Calculated properties

According to HSEsol, Zn2NiO3 [P-3m1] has a calculated VBM–CBM gap of 3.03 eV.
At the r2SCAN+rVV10 level, triclinic La2 O7 W1 [P-1, no. 2] shows a calculated VBM–CBM gap of 2.96 eV.
In the lab, Bi2O3 (phase not stated) shows a band gap of 2.8 eV (n-type electrode). At the DD-r2SCANH with spin-orbit coupling level, Bi2O3 [P-3m1] shows a calculated VBM–CBM gap of 1.85 eV.
At the r2SCAN+rVV10 level, Sc2TiSnO6 [P-3c1] shows a calculated VBM–CBM gap of 2.21 eV.
According to r2SCAN, Fe6Ge2B [P-62m] has a calculated VBM–CBM gap of 0.00 eV.
According to HSE06, tetragonal Cu2 Li1 Nd1 O4 [P42/mmc, no. 131] (remark: 4f levels left out) has a calculated VBM–CBM gap of 2.66 eV.
According to r2SCAN, tetragonal Ru1 Sc2 Zr1 [P4/mmm, no. 123] has a calculated VBM–CBM gap of 0.00 eV.
According to B3LYP, triclinic Ca8 O24 Si1 Ti7 [P-1, no. 2] has a calculated VBM–CBM gap of 4.15 eV.